Simulation summary

formula; space group; theory; O p contribution to the DOS at the Fermi level [%]
Cs4Ag5O10; No. 10; r2SCAN; 79